Computed values

Within r2SCAN, AlBa2Ge2 in Ibam is found to have a single-crystal elastic constant C44 of 12.6 GPa, a single-crystal elastic constant C55 of 20.2 GPa and a single-crystal elastic constant C66 of 13.8 GPa.
Within r2SCAN+rVV10, Pd2CsCl5 in Pnma is found to have a single-crystal elastic constant C44 of 9.2 GPa, a single-crystal elastic constant C55 of 8.1 GPa and a single-crystal elastic constant C66 of 6.6 GPa.
LaSeO4F in C2/m was studied in r2SCAN, where its single-crystal elastic constant C11 equals 85.5 GPa, its single-crystal elastic constant C12 equals 20.5 GPa, its single-crystal elastic constant C13 equals 39.1 GPa, its single-crystal elastic constant C22 equals 143 GPa, its single-crystal elastic constant C23 equals 26.0 GPa and its single-crystal elastic constant C33 equals 114 GPa.
Within r2SCAN, CrHoB4 in Pbam is found to have a single-crystal elastic constant C44 of 217 GPa, a single-crystal elastic constant C55 of 215 GPa and a single-crystal elastic constant C66 of 241 GPa.
Within r2SCAN, ZrHfSi2 in Pmn21 is found to have a single-crystal elastic constant C11 of 261 GPa, a single-crystal elastic constant C12 of 116 GPa, a single-crystal elastic constant C13 of 78.7 GPa, a single-crystal elastic constant C22 of 251 GPa, a single-crystal elastic constant C23 of 82.5 GPa and a single-crystal elastic constant C33 of 323 GPa.
W6NbTa5 in Immm was studied in r2SCAN, where its single-crystal elastic constant C11 equals 350 GPa, its single-crystal elastic constant C12 equals 193 GPa, its single-crystal elastic constant C13 equals 222 GPa, its single-crystal elastic constant C22 equals 375 GPa, its single-crystal elastic constant C23 equals 194 GPa and its single-crystal elastic constant C33 equals 348 GPa.
Within r2SCAN, In3Ho in Pm-3m is found to have a single-crystal elastic constant C11 of 96.0 GPa, a single-crystal elastic constant C12 of 45.8 GPa and a single-crystal elastic constant C44 of 28.6 GPa.
Within r2SCAN+U, CrCu2F6 in Pnnm is found to have a single-crystal elastic constant C44 of 23.4 GPa, a single-crystal elastic constant C55 of 14.5 GPa and a single-crystal elastic constant C66 of 16.1 GPa.
Within r2SCAN, SrP2TeO8 in P21/c is found to have a single-crystal elastic constant C46 of 2.1 GPa.
Within r2SCAN, RuZnSr2O5 in Cmc21 is found to have a single-crystal elastic constant C44 of 58.9 GPa, a single-crystal elastic constant C55 of 50.8 GPa and a single-crystal elastic constant C66 of 60.6 GPa.
Within r2SCAN, In4PtRhSr2 in Amm2 is found to have a single-crystal elastic constant C11 of 96.6 GPa, a single-crystal elastic constant C12 of 67.3 GPa, a single-crystal elastic constant C13 of 32.6 GPa, a single-crystal elastic constant C22 of 109 GPa, a single-crystal elastic constant C23 of 38.7 GPa and a single-crystal elastic constant C33 of 67.0 GPa.
MnFe3V2P6O24 in P1 was studied in r2SCAN+U, where its single-crystal elastic constant C24 equals -13.2 GPa, its single-crystal elastic constant C25 equals 0.5 GPa, its single-crystal elastic constant C26 equals -23.4 GPa, its single-crystal elastic constant C34 equals -10.3 GPa, its single-crystal elastic constant C35 equals -15.7 GPa and its single-crystal elastic constant C36 equals -7.1 GPa.